First-principles data

Q: What does HSE06+D3 give for BiSb5SeTe8 (No. 8)?
A: The cell length a is 22.10 Å, the lattice constant b is 4.250 Å, the c-axis lattice parameter is 11.42 Å, the density is 6.583 g/cc, the ⟨dNN⟩ is 2.962 Å and the cell angle beta (conventional cell) is 115.7 deg.

Q: What does HSE06 give for Y_La (next to 2 As, 1 Sb and 3 Te) in La6Sb2AsTe3 (No. 2) (1 in 18)?
A: The substitution energy E_sub is 0.5 eV.

Task: estimate the r2SCAN+SOC result for a neutral W vacancy in a sheet of TaWS3Se (36-atom cell, from the pure elements) (remark: doubtful: it includes the strain energy of another functional's geometry).
Answer: energy of formation 5.2 eV

Q: What does LDA give for Pt_In in Ni3Sn-type InTi3 (1 in 6)?
A: The density of states within about 0.4 eV of the Fermi energy is 1.368 states/eV per atom.

Task: estimate the PBEsol result for a (10-10)-oriented film of AlYMg (about 9 Å thick).
Answer: electron work function 3.6 eV

Task: estimate the r2SCAN result for neutral Vac_Cu (site 3 of 4) in Cu7Ir (No. 123) (32-atom cell).
Answer: density of states within about 0.4 eV of the Fermi energy 0.559 states/eV per atom

Q: What does rMS-RPBEl give for Mg2BaP2O8 (No. 148) (remark: doubtful: it includes the strain energy of another functional's geometry)?
A: The formation energy per atom is -2.6 eV atom⁻¹.

Q: What does HSE06 give for Y2NiGe6 (Pm)?
A: The density of states within about 0.4 eV of the Fermi energy is 0.211 states/eV per atom.

Task: estimate the HSE12s result for Sc_Ti in Co7Ti4Ge6 (No. 229) (1 in 8).
Answer: density of states within about 0.4 eV of the Fermi energy 0.631 states/eV per atom

Q: What does TASK give for Ta3CrSe8 (P-6m2) (remark: not the ground state)?
A: The maximum site-projected spin moment is 3.234 μ_B.

Task: estimate the TM result for In substituting for Ti in TiO2-II (Pbcn) (1 in 16) (remark: doubtful: the moment doesn't fit the electron count, so bands are partly filled on this k-mesh).
Answer: total spin moment ms of the cell 0.862 μ_B and maximum site-projected spin moment 0.064 μ_B

Q: What does MS1 give for the CuAuZr(11-20) surface (No. 187) (13.4 Å film)?
A: The density of states within about 0.2 eV of the Fermi energy is 0.811 states/eV per atom.

Task: estimate the PBEsol result for the Co3Si(101) surface (No. 140) (8.0 Å film).
Answer: electron work function 4.9 eV

Task: estimate the r2SCAN result for a neutral Ca interstitial in Ca4Sb2S (I-42d) (28-atom cell).
Answer: maximum host-atom displacement Δr_max 0.482 Å

Task: estimate the r2SCAN result for Zn4CuHf (No. 65).
Answer: cell length a 4.225 Å, lattice constant b 7.322 Å, c-axis lattice parameter 5.760 Å, density 9.386 g/cc, ⟨dNN⟩ 2.571 Å and mean Cu–neighbor distance (14 nearest neighbors) 2.804 Å

Task: estimate the HSE06 result for the BiIn2Te(001) surface (No. 63) (6.1 Å film) (remark: doubtful).
Answer: density of states within about 0.2 eV of the Fermi energy 0.266 states/eV per atom

Q: What does MACE-MPA-0 (machine-learned potential) give for N_C (next to 4 Ta and 2 W) in WTa5C6 (No. 12) (1 in 18)?
A: The substitution energy E_sub is -0.9 eV.

Task: estimate the PET-OMAD-S (machine-learned potential) result for Zn2AgLa (No. 62).
Answer: bulk elastic modulus 70 GPa

Q: What does r2SCAN+D3(BJ)-ATM+SOC give for Cl_C (site 3 of 3) in Al2TaTi4C3 (No. 160) (1 in 12) (remark: doubtful: it includes the strain energy of another functional's geometry)?
A: The substitution energy E_sub is 1.4 eV.

Q: What does r2SCAN give for PbSn3Zn2Ba3 (No. 8)?
A: The theoretical band gap Eg is 0.0 eV.

Q: What does PBEsol give for B_P (next to 3 Mo and 3 W) in MoW2TaP4 (No. 156) (1 in 16)?
A: The density of states within about 0.4 eV of the Fermi energy is 0.393 states/eV per atom.

Task: estimate the r2SCAN result for the (001) surface of NiCu (C2/m) (12.7 Å film) (remark: doubtful).
Answer: electron work function 4.5 eV

Task: estimate the PBEsol result for Sn_Ta in L12 Rh3Ta (1 in 8).
Answer: substitution energy E_sub 1.2 eV

Q: What does r2SCAN give for the (001) surface of KMnCl3 (P21/m) (8.0 Å film) (remark: not the ground state)?
A: The E_vac − E_CBM is 2.9 eV.

Task: estimate the r2SCAN+rVV10 result for the CoLa2Ba(10-10) surface (No. 164) (10.5 Å film).
Answer: density of states within about 0.2 eV of the Fermi energy 1.118 states/eV per atom

Task: estimate the PBEsol result for Se_N (next to 1 N) in WBaN3 (No. 12) (1 in 18) (remark: doubtful: the cell isn't fully relaxed).
Answer: substitution energy E_sub 0.8 eV

Task: estimate the r2SCAN+D3(BJ)-ATM result for the AlCu2(001) surface (No. 141) (22.2 Å film).
Answer: electron work function 4.5 eV

Task: estimate the PBEsol result for RhGdSi (No. 62) (remark: without LO-TO splitting).
Answer: highest Γ-point phonon frequency 346 1/cm

Q: What does rigid-ion Morse (force field) give for SnGeO4 (I41md)?
A: The mean atomic volume is 11 Å³/atom.

Task: estimate the AM05 result for a neutral N interstitial in Au2AgZn (P4/mmm) (32-atom cell, from the pure elements) (remark: doubtful: it includes the strain energy of another functional's geometry).
Answer: energy of formation 2.4 eV

Task: estimate the r2SCAN result for Ta substituting for Zr (site 3 of 3) in Hf3Zr5N8 (R-3m) (1 in 10).
Answer: density of states within about 0.4 eV of the Fermi energy 0.302 states/eV per atom

Q: What does HSE06 give for MoZnN2 (No. 194)?
A: The theoretical smallest valence-to-conduction band gap at the same k-point is 2.383 eV.